Relaxed structures from a DFT study of CCHCHCCCHCHC adsorbed on Pt(111)

They can include metastable forms and reference structures, such as a clean host or a free molecule. Learned potentials proposed many of the starting structures, and made any amorphous part.

A slab (C8H4Pt76), relaxed in rev-vdW-DF2 with the first 38 atoms held:
88
Lattice="12.1874 0 0 -6.0937 10.5546 0 0 0 25" pbc="T T F"
Pt 0 0 6
Pt 4.811 0.555 6
Pt 9.622 1.111 6
Pt 2.245 1.667 6
Pt 7.056 2.222 6
Pt -0.321 2.777 6
Pt 4.49 3.333 6
Pt 9.301 3.889 6
Pt 1.924 4.444 6
Pt 6.735 5 6
Pt -0.641 5.555 6
Pt 4.169 6.111 6
Pt -3.207 6.666 6
Pt 1.604 7.222 6
Pt 6.414 7.777 6
Pt -0.962 8.333 6
Pt 3.849 8.888 6
Pt -3.528 9.444 6
Pt 1.283 9.999 6
Pt 3.207 0.37 8.283
Pt 8.018 0.926 8.283
Pt 0.641 1.481 8.283
Pt 5.452 2.037 8.283
Pt 10.263 2.592 8.283
Pt 2.886 3.148 8.283
Pt 7.697 3.703 8.283
Pt 0.321 4.259 8.283
Pt 5.132 4.814 8.283
Pt -2.245 5.37 8.283
Pt 2.566 5.925 8.283
Pt 7.377 6.481 8.283
Pt 0 7.036 8.283
Pt 4.811 7.592 8.283
Pt -2.566 8.147 8.283
Pt 2.245 8.703 8.283
Pt -5.132 9.258 8.283
Pt -0.321 9.814 8.283
Pt 4.49 10.369 8.283
Pt 1.607 0.174 10.521
Pt 11.225 1.278 10.522
Pt 8.666 2.412 10.528
Pt 1.289 2.953 10.525
Pt -1.284 4.082 10.528
Pt 3.531 4.618 10.528
Pt 0.951 5.742 10.53
Pt 3.196 7.404 10.527
Pt 2.865 10.17 10.547
Pt 6.417 0.742 10.564
Pt 3.873 1.829 10.558
Pt 6.113 3.541 10.552
Pt 8.351 5.218 10.603
Pt 5.778 6.294 10.565
Pt -1.623 6.88 10.621
Pt -4.167 7.945 10.588
Pt 0.606 8.52 10.599
Pt 5.462 9.043 10.559
Pt -1.909 9.626 10.587
Pt -0.002 0.01 12.834
Pt 9.663 1.115 12.828
Pt 2.234 1.68 12.831
Pt 7.093 2.263 12.82
Pt -0.305 2.76 12.818
Pt 4.459 3.343 12.833
Pt 9.338 3.848 12.823
Pt 1.918 4.421 12.83
Pt -0.608 5.506 12.817
Pt 4.107 6.104 12.823
Pt 1.624 7.191 12.823
Pt 3.844 8.891 12.833
Pt -3.566 9.5 12.793
Pt 6.651 4.917 12.944
Pt 1.404 10.046 12.935
Pt 4.799 0.652 12.957
Pt 6.331 7.821 12.956
Pt -3.183 6.641 13.06
Pt -0.944 8.308 13.054
C 7.221 6.417 14.081
C -0.201 9.951 14.072
C -2.632 7.106 14.956
C -1.539 7.916 14.953
C 7.338 6.492 15.51
C -0.297 9.855 15.502
C -3.605 6.842 15.965
C -0.993 8.767 15.959
H 6.214 0.08 16.141
H 6.469 6.328 16.15
H -3.379 6.993 17.024
H -1.196 8.593 17.02

A slab (C8H4Pt76), relaxed in rev-vdW-DF2 with the first 38 atoms held:
88
Lattice="12.1874 0 0 -6.0937 10.5546 0 0 0 25" pbc="T T F"
Pt 0 0 6
Pt 4.811 0.555 6
Pt 9.622 1.111 6
Pt 2.245 1.667 6
Pt 7.056 2.222 6
Pt -0.321 2.777 6
Pt 4.49 3.333 6
Pt 9.301 3.889 6
Pt 1.924 4.444 6
Pt 6.735 5 6
Pt -0.641 5.555 6
Pt 4.169 6.111 6
Pt -3.207 6.666 6
Pt 1.604 7.222 6
Pt 6.414 7.777 6
Pt -0.962 8.333 6
Pt 3.849 8.888 6
Pt -3.528 9.444 6
Pt 1.283 9.999 6
Pt 3.207 0.37 8.283
Pt 8.018 0.926 8.283
Pt 0.641 1.481 8.283
Pt 5.452 2.037 8.283
Pt 10.263 2.592 8.283
Pt 2.886 3.148 8.283
Pt 7.697 3.703 8.283
Pt 0.321 4.259 8.283
Pt 5.132 4.814 8.283
Pt -2.245 5.37 8.283
Pt 2.566 5.925 8.283
Pt 7.377 6.481 8.283
Pt 0 7.036 8.283
Pt 4.811 7.592 8.283
Pt -2.566 8.147 8.283
Pt 2.245 8.703 8.283
Pt -5.132 9.258 8.283
Pt -0.321 9.814 8.283
Pt 4.49 10.369 8.283
Pt 11.221 1.282 10.533
Pt 3.523 4.607 10.533
Pt 8.34 5.171 10.546
Pt 0.958 5.714 10.518
Pt 5.77 6.277 10.524
Pt -1.613 6.843 10.55
Pt 3.196 7.404 10.521
Pt 0.638 8.542 10.53
Pt 5.448 9.07 10.519
Pt 2.867 10.193 10.534
Pt 1.635 0.153 10.61
Pt 6.399 0.79 10.642
Pt 3.848 1.833 10.59
Pt 8.631 2.401 10.581
Pt 1.302 2.901 10.574
Pt 6.09 3.499 10.568
Pt -1.294 4.039 10.553
Pt -4.154 7.97 10.553
Pt -1.916 9.652 10.592
Pt 9.644 1.066 12.84
Pt -0.284 2.737 12.847
Pt 4.451 3.367 12.846
Pt 1.919 4.436 12.837
Pt 6.627 5.05 12.847
Pt -0.594 5.521 12.813
Pt 4.097 6.125 12.82
Pt -3.192 6.585 12.84
Pt 1.591 7.217 12.813
Pt 6.312 7.772 12.778
Pt -0.898 8.316 12.795
Pt 3.801 8.884 12.824
Pt 6.059 10.531 12.82
Pt 9.416 3.846 12.922
Pt 1.288 10.042 12.861
Pt 4.893 0.609 13.02
Pt 2.229 1.678 13.021
Pt -3.552 9.29 13.001
Pt 7.107 2.298 13.169
C 3.211 0.319 14.118
C 7.806 4.015 14.093
C -3.62 6.982 14.747
C -3.493 8.359 14.844
C 7.882 4.635 15.4
C 3.219 0.019 15.523
C 8.214 5.957 15.678
C -3.187 9.277 15.884
H 3.508 0.785 16.247
H 7.596 4.004 16.25
H 8.142 6.26 16.729
H -3.136 8.942 16.926

A slab (C8H4Pt76), relaxed in rev-vdW-DF2 with the first 38 atoms held:
88
Lattice="12.1874 0 0 -6.0937 10.5546 0 0 0 25" pbc="T T F"
Pt 0 0 6
Pt 4.811 0.555 6
Pt 9.622 1.111 6
Pt 2.245 1.667 6
Pt 7.056 2.222 6
Pt -0.321 2.777 6
Pt 4.49 3.333 6
Pt 9.301 3.889 6
Pt 1.924 4.444 6
Pt 6.735 5 6
Pt -0.641 5.555 6
Pt 4.169 6.111 6
Pt -3.207 6.666 6
Pt 1.604 7.222 6
Pt 6.414 7.777 6
Pt -0.962 8.333 6
Pt 3.849 8.888 6
Pt -3.528 9.444 6
Pt 1.283 9.999 6
Pt 3.207 0.37 8.283
Pt 8.018 0.926 8.283
Pt 0.641 1.481 8.283
Pt 5.452 2.037 8.283
Pt 10.263 2.592 8.283
Pt 2.886 3.148 8.283
Pt 7.697 3.703 8.283
Pt 0.321 4.259 8.283
Pt 5.132 4.814 8.283
Pt -2.245 5.37 8.283
Pt 2.566 5.925 8.283
Pt 7.377 6.481 8.283
Pt 0 7.036 8.283
Pt 4.811 7.592 8.283
Pt -2.566 8.147 8.283
Pt 2.245 8.703 8.283
Pt -5.132 9.258 8.283
Pt -0.321 9.814 8.283
Pt 4.49 10.369 8.283
Pt 11.232 1.277 10.521
Pt 6.105 3.51 10.549
Pt 3.531 4.631 10.535
Pt 0.951 5.728 10.515
Pt 3.2 7.412 10.524
Pt 0.633 8.537 10.523
Pt 2.889 10.18 10.532
Pt 1.626 0.177 10.569
Pt 6.409 0.787 10.624
Pt 3.854 1.849 10.573
Pt 8.652 2.396 10.563
Pt 1.302 2.932 10.559
Pt -1.291 4.05 10.554
Pt 8.353 5.174 10.553
Pt 5.78 6.297 10.555
Pt -1.64 6.847 10.594
Pt -4.156 7.966 10.584
Pt 5.48 9.032 10.584
Pt -1.917 9.655 10.581
Pt 12.161 0.025 12.818
Pt 9.665 1.061 12.83
Pt -0.275 2.767 12.838
Pt 4.471 3.388 12.819
Pt 1.926 4.477 12.841
Pt 6.583 5.108 12.781
Pt -0.577 5.536 12.832
Pt 4.077 6.164 12.845
Pt 1.596 7.233 12.819
Pt -0.893 8.331 12.816
Pt 3.83 8.895 12.844
Pt 1.308 10.005 12.845
Pt 9.429 3.837 12.912
Pt -3.127 6.588 12.932
Pt -3.515 9.46 12.909
Pt 4.927 0.616 12.995
Pt 2.234 1.771 12.969
Pt 6.369 7.799 13.017
Pt 7.103 2.217 13.054
C 7.789 3.829 14.002
C 3.256 0.461 14.09
C 7.748 7.441 14.519
C -3.886 8.712 14.74
C 7.316 4.934 14.779
C 8.203 6.144 14.925
C 3.11 0.207 15.485
H 6.504 4.803 15.506
H -3.16 6.085 15.649
C -3.552 9.537 15.822
H 3.438 0.944 16.222
H -3.73 9.231 16.857

A slab (C8H4Pt76), relaxed in rev-vdW-DF2 with the first 38 atoms held:
88
Lattice="12.1874 0 0 -6.0937 10.5546 0 0 0 25" pbc="T T F"
Pt 0 0 6
Pt 4.811 0.555 6
Pt 9.622 1.111 6
Pt 2.245 1.667 6
Pt 7.056 2.222 6
Pt -0.321 2.777 6
Pt 4.49 3.333 6
Pt 9.301 3.889 6
Pt 1.924 4.444 6
Pt 6.735 5 6
Pt -0.641 5.555 6
Pt 4.169 6.111 6
Pt -3.207 6.666 6
Pt 1.604 7.222 6
Pt 6.414 7.777 6
Pt -0.962 8.333 6
Pt 3.849 8.888 6
Pt -3.528 9.444 6
Pt 1.283 9.999 6
Pt 3.207 0.37 8.283
Pt 8.018 0.926 8.283
Pt 0.641 1.481 8.283
Pt 5.452 2.037 8.283
Pt 10.263 2.592 8.283
Pt 2.886 3.148 8.283
Pt 7.697 3.703 8.283
Pt 0.321 4.259 8.283
Pt 5.132 4.814 8.283
Pt -2.245 5.37 8.283
Pt 2.566 5.925 8.283
Pt 7.377 6.481 8.283
Pt 0 7.036 8.283
Pt 4.811 7.592 8.283
Pt -2.566 8.147 8.283
Pt 2.245 8.703 8.283
Pt -5.132 9.258 8.283
Pt -0.321 9.814 8.283
Pt 4.49 10.369 8.283
Pt 6.386 0.73 10.537
Pt 11.226 1.294 10.523
Pt 8.643 2.401 10.528
Pt -1.278 4.065 10.527
Pt 5.771 6.289 10.55
Pt -1.61 6.841 10.543
Pt -4.157 7.987 10.543
Pt 0.64 8.498 10.52
Pt 5.448 9.089 10.52
Pt 2.872 10.168 10.523
Pt 1.643 0.196 10.622
Pt 3.854 1.886 10.63
Pt 1.304 2.935 10.567
Pt 6.074 3.515 10.577
Pt 3.537 4.621 10.586
Pt 8.327 5.188 10.555
Pt 0.974 5.712 10.553
Pt 3.231 7.358 10.6
Pt -1.953 9.633 10.583
Pt 12.133 0.041 12.826
Pt 9.598 1.105 12.823
Pt 7.069 2.18 12.826
Pt -0.374 2.768 12.827
Pt 9.32 3.858 12.818
Pt -0.647 5.555 12.843
Pt 6.355 7.848 12.778
Pt -0.926 8.324 12.829
Pt 3.802 8.931 12.835
Pt 1.269 9.997 12.83
Pt 4.811 0.509 12.855
Pt 1.829 4.468 12.889
Pt 6.832 5.009 12.869
Pt -3.139 6.622 12.913
Pt 1.573 7.241 12.851
Pt 2.2 1.556 13.029
Pt 4.557 3.382 13.042
Pt 4.112 6.191 12.997
Pt -3.524 9.395 13.125
C 2.8 3.108 14.065
C -4.309 7.778 14.073
C 4.767 4.753 14.623
C 5.966 5.479 14.6
C 2.812 3.621 15.411
C 7.484 7.328 15.388
C 6.576 6.308 15.605
C 3.83 4.497 15.69
H 2.02 3.363 16.117
H -4.294 7.86 16.253
H 6.294 6.099 16.643
H 3.925 5.009 16.651

A slab (C8H4Pt76), relaxed in rev-vdW-DF2 with the first 38 atoms held:
88
Lattice="12.1874 0 0 -6.0937 10.5546 0 0 0 25" pbc="T T F"
Pt 0 0 6
Pt 4.811 0.555 6
Pt 9.622 1.111 6
Pt 2.245 1.667 6
Pt 7.056 2.222 6
Pt -0.321 2.777 6
Pt 4.49 3.333 6
Pt 9.301 3.889 6
Pt 1.924 4.444 6
Pt 6.735 5 6
Pt -0.641 5.555 6
Pt 4.169 6.111 6
Pt -3.207 6.666 6
Pt 1.604 7.222 6
Pt 6.414 7.777 6
Pt -0.962 8.333 6
Pt 3.849 8.888 6
Pt -3.528 9.444 6
Pt 1.283 9.999 6
Pt 3.207 0.37 8.283
Pt 8.018 0.926 8.283
Pt 0.641 1.481 8.283
Pt 5.452 2.037 8.283
Pt 10.263 2.592 8.283
Pt 2.886 3.148 8.283
Pt 7.697 3.703 8.283
Pt 0.321 4.259 8.283
Pt 5.132 4.814 8.283
Pt -2.245 5.37 8.283
Pt 2.566 5.925 8.283
Pt 7.377 6.481 8.283
Pt 0 7.036 8.283
Pt 4.811 7.592 8.283
Pt -2.566 8.147 8.283
Pt 2.245 8.703 8.283
Pt -5.132 9.258 8.283
Pt -0.321 9.814 8.283
Pt 4.49 10.369 8.283
Pt 11.225 1.279 10.524
Pt 8.651 2.395 10.524
Pt 6.097 3.526 10.547
Pt -1.286 4.064 10.526
Pt 3.536 4.632 10.548
Pt 0.962 5.728 10.532
Pt -1.61 6.853 10.52
Pt 0.635 8.513 10.528
Pt 2.882 10.17 10.525
Pt 1.613 0.181 10.587
Pt 6.384 0.728 10.553
Pt 3.845 1.844 10.559
Pt 1.295 2.937 10.555
Pt 8.322 5.189 10.557
Pt 5.789 6.312 10.591
Pt 3.217 7.386 10.556
Pt -4.17 7.989 10.609
Pt 5.472 9.039 10.585
Pt -1.959 9.634 10.609
Pt 12.124 0.029 12.81
Pt 9.622 1.115 12.833
Pt 7.102 2.202 12.834
Pt -0.337 2.79 12.831
Pt 4.494 3.33 12.81
Pt 9.323 3.861 12.829
Pt 1.877 4.457 12.838
Pt -0.645 5.541 12.83
Pt -3.144 6.635 12.805
Pt 1.584 7.232 12.837
Pt -0.935 8.302 12.824
Pt 3.805 8.915 12.826
Pt 1.291 9.986 12.834
Pt 2.206 1.765 12.949
Pt 6.775 4.913 12.933
Pt 4.053 6.084 12.937
Pt 4.938 0.584 12.954
Pt 6.408 7.75 13.053
Pt -3.544 9.442 13.052
C 3.313 0.521 14.068
C 5.655 6.112 14.08
C 7.045 8.115 14.947
C -4.199 9.096 14.944
C 3.158 0.461 15.494
C 5.806 6.178 15.505
C -3.686 9.96 15.948
C 6.543 7.246 15.952
H 3.584 1.236 16.132
H 5.395 5.396 16.145
H 6.805 7.389 17.004
H -3.948 9.823 17
